Computed values

Formula & Space group & Method & E$_{f}$ [eV per atom] \\
\hline
Ag1 Ba1 Cu1 S2 & I$\bar{4}$m2 & DFT-r2SCAN & -1.02 \\